| Formula | Symmetry | System | Theory | Remark | Result |
|---|---|---|---|---|---|
| CaCrRh2 | P4/mmm, #123 | pressure: 9 GPa | PBEsol+DMFT | - | theoretical bandgap 0.0 eV |
| BaOsSbO6 | P312 | - | DFT (LDA) | doubtful | average volume per atom 15 Å3/atom |
| Mn3Ag2 | I4/mmm, #139 | - | DFT-r2SCAN | - | magnetic moment 2.4 μB per atom |
| TiMoS2Te2 | P-6m2, #187 | biaxial ε_∥ = +1.5%, (0001) plane | r²SCAN+rVV10 | - | electronic DOS in a window of about ±0.2 eV centered on the Fermi energy 0.573 states/eV per atom; spin polarization near the Fermi level 43.25 %; largest atomic spin magnetic moment 0.177 μB |
| C7H4I2Se | P21/m | - | PET-MAD-S 1.6+D3(BJ) (machine-learned potential) | - | lowest ω_opt(Γ) (< 0 if imaginary) 25.65 cm⁻¹ |
| U2RuGa8 | P4/mmm | +2.4% uniaxial strain along [001], other dimensions held | DFT-r2SCAN | not the ground state; doubtful | magnetic moment 0.5 μB per atom |
| MnAu2In | Pmmm, #47 | - | TM | doubtful: it includes the strain energy of another functional's geometry | ΔH_f -0.1 eV atom⁻¹ |
| Ti2Fe3Al | P4/mmm, #123 | - | DFT-r2SCAN | doubtful: the average over energy may be far from the value at the Fermi level itself, and can even change the other way | electronic DOS in a window of about ±0.2 eV centered on the Fermi energy 0.919 states/eV per atom |
| Ca2Ni6Cu3Ag | Imm2, #44 | +1.5% strain along [001], no Poisson relaxation | DFT-r2SCAN | - | average distance from each atom to its closest neighbor 2.508 angstrom; minimum distance from Ca to its nearest neighbors 2.834 angstrom; distance from calcium to the furthest atom in its first coordination sphere 3.300 angstrom |
| MnCoZn2 | I4/mmm, #139 | pressure: 9 GPa | PBEsol+DMFT | - | theoretical bandgap 0.0 eV |
| B2 VRu | Pm-3m | started as CsCl type | WC | - | electronic DOS in a window of about ±0.2 eV centered on the Fermi energy 1.673 states/eV per atom; ⟨v_F⟩ 2.996 10⁵ m/s |
| CuBSSe | Cc, #9 | biaxial ε_∥ = +0.8%, (100) plane | DFT-HSE06 | - | distance from selenium to the furthest atom in its first coordination sphere 2.083 angstrom; strain perpendicular to the (100) plane -0.487 % |